DFT results

According to DFT-LDA, InSc2N3 in No. 12 (+1.6% (001) biaxial strain) has a longest Sc–neighbour distance in the first coordination sphere of 2.276 Å and an out-of-plane strain ε_⊥ for the (001) orientation of -1.074 %.
According to DFT (PBEsol), Sc3AlN4 in Cmmm (-0.8% biaxial strain in the (001) plane) has a longest Sc–neighbour distance in the first coordination sphere of 2.238 Å and an out-of-plane strain ε_⊥ for the (001) orientation of 0.404 %.
At the DFT (PBE) level, NbScH2 in No. 47 (+3.6% (100) biaxial strain) shows a longest Sc–neighbour distance in the first coordination sphere of 2.065 Å and an out-of-plane strain ε_⊥ for the (100) orientation of -1.751 %.
At the r2SCAN meta-GGA level, TaScO4 in No. 36 (+1.2% [100] uniaxial strain) shows a longest Sc–neighbour distance in the first coordination sphere of 2.562 Å and a mean ε_trans of -0.462 %.
According to DFT (PBE), ScYSb4 in No. 38 has a longest Sc–neighbour distance in the first coordination sphere of 3.192 Å.
At the DFT (PBEsol) level, YScAlN3 in Imm2 shows a longest Sc–neighbour distance in the first coordination sphere of 2.322 Å.
At the DFT (PBE) level, AlSc5N6 in No. 12 (+1.6% (001) biaxial strain) shows a longest Sc–neighbour distance in the first coordination sphere of 2.297 Å and an out-of-plane strain ε_⊥ for the (001) orientation of -1.027 %.
At the DFT (PBEsol) level, orthorhombic ScLaO3 (+1% (001) biaxial strain) shows a longest Sc–neighbour distance in the first coordination sphere of 2.119 Å and an out-of-plane strain ε_⊥ for the (001) orientation of -0.848 %.
At the DFT (PBE) level, ordered YScAl0.5In1.5N4 in No. 3 (-1.5% [001] uniaxial strain) shows a longest Sc–neighbour distance in the first coordination sphere of 2.358 Å and a mean ε_trans of 0.372 %.
According to r2SCAN meta-GGA, CoSc3C4 in No. 71 (-1% [100] uniaxial strain) has a longest Sc–neighbour distance in the first coordination sphere of 2.370 Å and a mean ε_trans of 0.246 %.
At the DFT-LDA level, Sc2YLaO6 in No. 8 (+2% (001) biaxial strain) shows a longest Sc–neighbour distance in the first coordination sphere of 2.242 Å and an out-of-plane strain ε_⊥ for the (001) orientation of -2.379 %.
At the DFT (PBEsol) level, GaSc2YN4 in No. 8 (P = 12 GPa) shows a longest Sc–neighbour distance in the first coordination sphere of 2.310 Å and a ΔV/V of -5.757 %.
At the DFT (PBE) level, ScNbN2O in Cmmm (-1% uniaxial strain along [010]) shows a longest Sc–neighbour distance in the first coordination sphere of 1.868 Å and a mean ε_trans of 0.372 %.
At the DFT (PBE) level, NbScGe2 in No. 31 (+1.5% (100) biaxial strain) shows a longest Sc–neighbour distance in the first coordination sphere of 3.130 Å and an out-of-plane strain ε_⊥ for the (100) orientation of -1.273 %.
At the DFT (PBEsol) level, GeSc2Se2Te2 in No. 44 (+1% [010] uniaxial strain) shows a longest Sc–neighbour distance in the first coordination sphere of 2.909 Å and a mean ε_trans of -0.095 %.
At the DFT (PBEsol) level, ordered Sc0.6In0.4N in No. 12 (-0.5% [001] uniaxial strain) shows a longest Sc–neighbour distance in the first coordination sphere of 2.292 Å and a mean ε_trans of 0.108 %.
At the DFT (PBE) level, Sc4YN5 in No. 71 shows a longest Sc–neighbour distance in the first coordination sphere of 2.338 Å.
According to DFT (PBEsol), ordered ScAl0.5Ga0.5O3 in No. 8 (P = 8 GPa) has a longest Sc–neighbour distance in the first coordination sphere of 2.194 Å and a ΔV/V of -4.601 %.
According to DFT (PBE), ScGeSbTe4 in No. 67 (+1.6% (001) biaxial strain) has a longest Sc–neighbour distance in the first coordination sphere of 3.005 Å and an out-of-plane strain ε_⊥ for the (001) orientation of -1.158 %.
At the DFT (PBE) level, AlSc6YN8 in No. 12 (+1.6% [001] uniaxial strain) shows a longest Sc–neighbour distance in the first coordination sphere of 2.355 Å and a mean ε_trans of -0.403 %.